| crystal | space group | case | functional | remark | result |
|---|---|---|---|---|---|
| Al0.25Ga0.75N coherently grown on (0001)-oriented GaN | - | Ga atom (bonded to 3 N at 1.95 to 2.00 Å; 1.9 Å from the defect's centre; 4.1 Å into the GaN from the interface at the N face (000-1) of GaN) at an N vacancy (charge 0; spin moment 1 μB; 3.6 Å into the GaN from the interface at the N face (000-1) of GaN) in a stack | PBEsol ΔSCF on HSE06 geometries | atoms' shifts narrowly missed their lab check; one small model of the interface; the alloy is an ordered stand-in | Ga 2p initial-state shift with respect to the average binding energy in the interior of the GaN without the defect 0.35 eV |
| carbon | #227 | B at a substitutional site complexed with a C self-interstitial, charge 0, spin 1/2, about Cs symmetry, nucleus: C with 4 C at 1.49 to 1.55 Å, 3.41 Å from the atom with the most spin, mean of 2 alike | DD-PBE0 on HSE06 geometries | - | isotropic ¹³C hyperfine coupling constant 14.0 MHz; b(¹³C) (where A∥ = a + 2b) 1.61 MHz; ∫(ρ↑ − ρ↓) dV over the atom's Voronoi cell 0.012 electrons |
| Al,Ti-codoped polar orthorhombic (Pca2_1) Hf0.5Zr0.5O2 with Al on 6.25% and Ti on 3.12% of the cation sites and compensating vacancies on 1.56% of the O sites | - | fully relaxed, single Zr15Hf14Al2TiO63 SQS | PBEsol | not checked against measurements | tr(ε∞)/3 5.27 |
| amorphous In-Ga-Zn-O (In:Ga:Zn = 2:1:3) | - | O atom (bonded to 1 In and 3 Zn at 1.94 to 2.19 Å), defect-free, melt-quenched sample 6 | r²SCAN with semicore states | such values missed their lab check; a learned potential made the glass | C_Q (e²qQ/h) of ¹⁷O 1.20 MHz |
| (2×1)-reconstructed silicon (100) surface with one hydrogen atom bonded to each dimer atom | - | one impact of a neutral 25 eV Ne atom, θi = 0°, b = 1.92 Å from Si at −1.2 Å and 0.14 Å from Si at −2.5 Å relative to the top, T_slab = 0 K, depth positive below the host's top atom and negative above | r²SCAN molecular dynamics | the slab is thin for this impact; one trajectory, not a mean | projectile depth at 27.1 fs 1.39 Å; projectile depth at 35.1 fs 1.46 Å; projectile depth at 69.8 fs 0.53 Å; projectile depth at 105 fs -0.51 Å; projectile depth at 140.2 fs -1.61 Å; projectile depth at 175.4 fs -2.72 Å |
| NH3 on F-precovered Ru(0001) (11.8 F/nm²) | - | in-plane cell area 1.02 nm² | RPBE//rev-vdW-DF2 | the same calculation in rev-vdW-DF2 missed its lab check on clean surfaces | Ead (negative = bound) -1.43 eV; adsorption energy penalty vs. the clean surface (positive = weaker binding) -0.79 eV |
| a shorted capacitor of polar (Pca21) Hf0.5Zr0.5O2 (111) between Pt(111) electrodes | - | 6 cation planes thick, ordered alloy, fcc Pt strained to fit the film, abrupt single-domain model, polarization counted from cubic fluorite, with 1/2 O removed and 1/2 N added for each outermost cation at its top interface, polarized away from the top interface, at the interface that the polarization points away from | r²SCAN+rVV10 | not checked against measurements | d_int (last cation plane of the film to first plane of the electrode) 2.85 Å; buckling of the first electrode layer 0.82 Å; QTAIM charge per unit area on the closer half of the electrode 0.57 e/nm²; ⟨q_Bader⟩ of the film's outermost N atoms -1.06 e; ⟨q_Bader⟩ of the film's outermost O atoms -1.28 e; maximum height of the film's N atoms above its outermost cation plane 1.59 Å |
| TiCpCl3 adsorbed on Al-terminated γ-TiAl(110) precovered with 3.7 CH3CH(CH2)CH3 per nm² | - | 1.37 nm² cell | RPBE//rev-vdW-DF2 | the same calculation in rev-vdW-DF2 missed its lab check on clean surfaces; the surface itself rearranges; may include the slab's own magnetism; may include a further rebuilding of the surface; it binds differently on the clean surface | adsorption energy penalty vs. the clean surface (positive = weaker binding) 0.64 eV |
| oxidation of the Si–Sn bond in the SiGeSn cluster model SiH2(OH)-SnH3 by HO2⁻ in water | - | 3 additional explicit water molecules, 1 M etchant, stepwise oxidation | ωB97M-V/C-PCM//B3LYP-D4 | this method missed its lab check; the change with temperature is unreliable | log10 k (Eyring, per bond, k in s⁻¹, 80 °C, 1 M etchant) 8.0 |
| bare Ir(111) | - | band of the skeletal bend at CH bonded to two C and Ru (mixed with the antisymmetric Ru-C stretch of CH bonded to two C and Ru; the lower in wavenumber of 2 such; 2 modes per cell) at the reacting site after the step RuCp2 → Ru(C5H5)* + C5H5*, 1.0 nm² cell | PBEsol | such values missed their lab check in r2SCAN+rVV10; the product may have lower forms | intensity-weighted mean harmonic frequency 561 cm⁻¹ |
| Hf2Si2O5N2 (amorphous) | - | reaction Hf-O + NH3 → Hf-NH2 + H-O of one molecule with one Hf-O bond, single typical site: bond length 2.03 Å, Hf under attack with 5 O and 1 N neighbors, departing O with 1 Si and 2 Hf neighbors at 84° and 131° to the bond | PBE0-D3(BJ) on r²SCAN+rVV10 geometries | barely checked against measurements; a learned potential made the glass; other bonds change too; probably about 0.2 eV too low, to judge by coupled cluster on molecules; the search is unsure in glasses with a metal; includes the molecule's move from another atom, where it may react more easily; the attacked bond doesn't fully break | Ea (from the molecule's lowest state next to the bond) 1.71 eV |
| germanium (100)-(2×1) surface passivated with one OH and one H per dimer, OH groups in a line on one side of the dimer row | - | reaction O-H* + Ta(NMe2)5 → O-Ta(NMe2)4* + HNMe2 (first ligand exchange), A = 1.28 nm² per surface cell | rev-vdW-DF2//r²SCAN+rVV10 | r2SCAN+rVV10 missed its lab check on barriers | barrier height referenced to the adsorbed state 0.09 eV; transition-state energy relative to the separated reactants -0.69 eV; reverse activation energy from the adsorbed products 1.30 eV; ΔE‡_overall, largest rise from any state to a subsequent one, desorption step included 0.85 eV |